Computed values

polar orthorhombic Hf$_{0.5}$Zr$_{0.5}$O$_{2}$ (S.G. 29, Pca21), 3.12% O site vacancies, uncompensated, film orientation (111), biaxial strain -2%, alloy model: one Hf$_{16}$Zr$_{16}$O$_{62}$ SQS, domain state: single, tensor axes: 1 = long axis, 3 = P direction from the fluorite reference
functional: PBEsol
remark: not checked against measurements
elastic constant C11: 409 GPa
elastic constant C22: 382 GPa
elastic constant C33: 330 GPa
elastic constant C23: 128 GPa
elastic constant C13: 131 GPa
elastic constant C12: 178 GPa

wurtzite-type AlN with indium on 8.33% of the cation sites, segregated to every second (0001) plane, no applied stress or strain, Al$_{44}$In$_{4}$N$_{48}$ cell, mono-domain
functional: r2SCAN+rVV10
remark: not checked against measurements
elastic constant C11: 385 GPa
elastic constant C12: 137 GPa
elastic constant C13: 106 GPa
elastic constant C33: 375 GPa
elastic constant C44: 113 GPa

orthorhombic Pca2₁ Hf$_{0.5}$Zr$_{0.5}$O$_{2}$, film orientation (011), biaxial strain +1%, alloy model: one Hf$_{16}$Zr$_{16}$O$_{64}$ SQS, domain state: single, tensor axes: 1 = long axis, 3 = P direction from the fluorite reference
functional: PBEsol
remark: not checked against measurements
elastic constant C11: 341 GPa
elastic constant C22: 372 GPa
elastic constant C33: 367 GPa
elastic constant C23: 120 GPa
elastic constant C13: 99 GPa
elastic constant C12: 130 GPa

lanthanum-doped wurtzite AlN (33.3% of cation sites), (0001) growth plane, -3% biaxial strain, one quasi-random Al$_{32}$La$_{16}$N$_{48}$ simulation cell, free of domain walls
functional: PBEsol
remark: not checked against measurements
elastic constant C11: 212 GPa
elastic constant C12: 129 GPa
elastic constant C13: 103 GPa
elastic constant C33: 239 GPa
elastic constant C44: 37 GPa

Sr and Sn co-doped wurtzite GaN (4.17% and 4.17% of cation sites, respectively), 0 GPa, Ga$_{44}$Sr$_{2}$Sn$_{2}$N$_{48}$ quasirandom supercell, single configuration, one polar domain
functional: LDA
remark: not checked against measurements
elastic constant C11: 329 GPa
elastic constant C12: 132 GPa
elastic constant C13: 103 GPa
elastic constant C33: 358 GPa
elastic constant C44: 85 GPa

yttrium-doped wurtzite Al$_{0.83}$Sc$_{0.17}$N (4.17% of cation sites), 0 GPa, Al$_{38}$Sc$_{8}$Y$_{2}$N$_{48}$ quasirandom supercell, single configuration, one polar domain
functional: HSE06
remark: not checked against measurements
elastic constant C11: 333 GPa
elastic constant C12: 144 GPa
elastic constant C13: 126 GPa
elastic constant C33: 271 GPa
elastic constant C44: 103 GPa

Zn and Zr co-doped wurtzite GaN (8.33% and 8.33% of cation sites, respectively), 0 GPa, Ga$_{40}$Zn$_{4}$Zr$_{4}$N$_{48}$ quasirandom supercell, single configuration, one polar domain
functional: r2SCAN+rVV10
remark: not checked against measurements
elastic constant C11: 326 GPa
elastic constant C12: 139 GPa
elastic constant C13: 108 GPa
elastic constant C33: 335 GPa
elastic constant C44: 84 GPa

polar o-HfO$_{2}$ with 6.25% of the cations replaced by Ca and 3.12% of the O sites left vacant as compensation, film orientation (001), biaxial strain 0%, alloy model: one Hf$_{30}$Ca$_{2}$O$_{62}$ SQS, domain state: single, tensor axes: 1 = long axis, 3 = P direction from the fluorite reference
functional: PBEsol
remark: not checked against measurements
elastic constant C11: 355 GPa
elastic constant C22: 363 GPa
elastic constant C33: 368 GPa
elastic constant C23: 125 GPa
elastic constant C13: 116 GPa
elastic constant C12: 143 GPa

polar orthorhombic (Pca21) ZrO2 with Zn on 3.12% of the cation sites and compensating vacancies on 1.56% of the O sites, (001) film at -2% biaxial strain, one quasi-random Zr31ZnO63 cell, single domain, axis 1 the long one and 3 along the polarization as counted from fluorite
functional: r2SCAN+rVV10
remark: not checked against measurements
elastic constant C11: 420 GPa
elastic constant C22: 371 GPa
elastic constant C33: 397 GPa
elastic constant C23: 144 GPa
elastic constant C13: 133 GPa
elastic constant C12: 186 GPa

polar Pca2₁ phase of Hf$_{0.5}$Zr$_{0.5}$O$_{2}$ with 3.12 cat.% Mg and 3.12 cat.% W, mechanically free, single Hf$_{15}$Zr$_{15}$MgWO$_{64}$ SQS, monodomain, long axis as 1, polarization as 3, sign of P taken from the fluorite reference
functional: r2SCAN
remark: not checked against measurements
elastic constant C11: 325 GPa
elastic constant C22: 387 GPa
elastic constant C33: 381 GPa
elastic constant C23: 122 GPa
elastic constant C13: 89 GPa
elastic constant C12: 123 GPa

wurtzite GaN with Mg on 8.33% of the cation sites and Ti on 8.33% of the cation sites, (0001) film at -2% biaxial strain, one quasi-random Ga40Mg4Ti4N48 cell, single domain
functional: r2SCAN
remark: not checked against measurements
elastic constant C11: 359 GPa
elastic constant C12: 159 GPa
elastic constant C13: 110 GPa
elastic constant C33: 381 GPa
elastic constant C44: 83 GPa

polar orthorhombic (Pca21) HfO2 with Ce on 12.5% of the cation sites, with the dopants filling adjacent cation planes in turn, normal to the polar phase's b axis, stress-free, Hf28Ce4O64 cell, single domain, axis 1 the long one and 3 along the polarization as counted from fluorite
functional: HSE06
remark: not checked against measurements
elastic constant C11: 344 GPa
elastic constant C22: 409 GPa
elastic constant C33: 401 GPa
elastic constant C23: 137 GPa
elastic constant C13: 107 GPa
elastic constant C12: 137 GPa

wurtzite AlN with Mg on 16.7% of the cation sites and Zr on 16.7% of the cation sites, (0001) film at +2% biaxial strain, one quasi-random Al32Mg8Zr8N48 cell, single domain
functional: LDA
remark: not checked against measurements
elastic constant C11: 285 GPa
elastic constant C12: 133 GPa
elastic constant C13: 127 GPa
elastic constant C33: 166 GPa
elastic constant C44: 108 GPa

polar Pca2₁ phase of HfO$_{2}$ with 12.5 cat.% Sc and 12.5 cat.% Nb, mechanically free, single Hf$_{24}$Sc$_{4}$Nb$_{4}$O$_{64}$ SQS, monodomain, long axis as 1, polarization as 3, sign of P taken from the fluorite reference
functional: r2SCAN+rVV10
remark: not checked against measurements
elastic constant C11: 377 GPa
elastic constant C22: 400 GPa
elastic constant C33: 392 GPa
elastic constant C23: 127 GPa
elastic constant C13: 105 GPa
elastic constant C12: 141 GPa

wurtzite-type Al$_{0.67}$Sc$_{0.33}$N substituted with beryllium on 18.8% of the cation sites and compensating nitrogen vacancies on 6.25% of the nitrogen sites, 0 GPa, Al$_{23}$Sc$_{16}$Be$_{9}$N$_{45}$ quasirandom supercell, single configuration, one polar domain
functional: r2SCAN
remark: not checked against measurements
elastic constant C11: 253 GPa
elastic constant C12: 136 GPa
elastic constant C13: 116 GPa
elastic constant C33: 173 GPa
elastic constant C44: 99 GPa

gadolinium-doped wurtzite AlN (8.33% of cation sites), (0001) growth plane, +1% biaxial strain, one quasi-random Al$_{44}$Gd$_{4}$N$_{48}$ simulation cell, free of domain walls
functional: PBEsol
remark: not checked against measurements
elastic constant C11: 318 GPa
elastic constant C12: 124 GPa
elastic constant C13: 111 GPa
elastic constant C33: 284 GPa
elastic constant C44: 102 GPa

dysprosium-doped wurtzite GaN (8.33% of cation sites), 0 GPa, Ga$_{44}$Dy$_{4}$N$_{48}$ quasirandom supercell, single configuration, one polar domain
functional: r2SCAN
remark: not checked against measurements
elastic constant C11: 319 GPa
elastic constant C12: 131 GPa
elastic constant C13: 106 GPa
elastic constant C33: 332 GPa
elastic constant C44: 87 GPa

Te-doped polar orthorhombic HfO$_{2}$ (Pca2₁) with Te on 3.12% of cation sites, mechanically free, single Hf$_{31}$TeO$_{64}$ SQS, monodomain, long axis as 1, polarization as 3, sign of P taken from the fluorite reference
functional: PBEsol
remark: not checked against measurements
elastic constant C11: 384 GPa
elastic constant C22: 390 GPa
elastic constant C33: 381 GPa
elastic constant C23: 130 GPa
elastic constant C13: 118 GPa
elastic constant C12: 152 GPa

polar orthorhombic (Pca21) HfO2 with Er on 6.25% of the cation sites and compensating vacancies on 1.56% of the O sites, stress-free, one quasi-random Hf30Er2O63 cell, single domain, axis 1 the long one and 3 along the polarization as counted from fluorite
functional: r2SCAN+rVV10
remark: not checked against measurements
elastic constant C11: 391 GPa
elastic constant C22: 399 GPa
elastic constant C33: 394 GPa
elastic constant C23: 131 GPa
elastic constant C13: 120 GPa
elastic constant C12: 154 GPa

Li and Nb co-doped wurtzite GaN (4.17% and 4.17% of cation sites, respectively), 0 GPa, Ga$_{44}$Li$_{2}$Nb$_{2}$N$_{48}$ quasirandom supercell, single configuration, one polar domain
functional: r2SCAN
remark: not checked against measurements
elastic constant C11: 331 GPa
elastic constant C12: 127 GPa
elastic constant C13: 94 GPa
elastic constant C33: 355 GPa
elastic constant C44: 89 GPa

polar orthorhombic (Pca21) Hf0.5Zr0.5O2 with Tb on 12.5% of the cation sites and compensating vacancies on 3.12% of the O sites, stress-free, one quasi-random Hf14Zr14Tb4O62 cell, single domain, axis 1 the long one and 3 along the polarization as counted from fluorite
functional: r2SCAN
remark: not checked against measurements
elastic constant C11: 318 GPa
elastic constant C22: 374 GPa
elastic constant C33: 378 GPa
elastic constant C23: 130 GPa
elastic constant C13: 108 GPa
elastic constant C12: 137 GPa

Li and B co-doped wurtzite ZnO (25% and 25% of cation sites, respectively), 0 GPa, Zn$_{24}$Li$_{12}$B$_{12}$O$_{48}$ quasirandom supercell, single configuration, one polar domain
functional: LDA
remark: not checked against measurements
elastic constant C11: 163 GPa
elastic constant C12: 81 GPa
elastic constant C13: 60 GPa
elastic constant C33: 117 GPa
elastic constant C44: 42 GPa

polar orthorhombic HfO$_{2}$ (S.G. 29, Pca21), 4.69% O site vacancies, uncompensated, fully relaxed (zero stress), Hf$_{32}$O$_{61}$ supercell, single ferroelectric domain, Voigt axes 1 ∥ long lattice vector and 3 ∥ P counted from fluorite
functional: r2SCAN+rVV10
remark: not checked against measurements
elastic constant C11: 401 GPa
elastic constant C22: 394 GPa
elastic constant C33: 356 GPa
elastic constant C23: 122 GPa
elastic constant C13: 114 GPa
elastic constant C12: 154 GPa

polar orthorhombic (Pca21) Hf0.5Zr0.5O2 with Al on 12.5% of the cation sites and F on 6.25% of the anion sites, stress-free, one quasi-random Hf14Zr14Al4O60F4 cell, single domain, axis 1 the long one and 3 along the polarization as counted from fluorite
functional: LDA
remark: not checked against measurements; a more distorted form of the stress-free polar phase is lower
elastic constant C11: 327 GPa
elastic constant C22: 376 GPa
elastic constant C33: 380 GPa
elastic constant C23: 131 GPa
elastic constant C13: 99 GPa
elastic constant C12: 132 GPa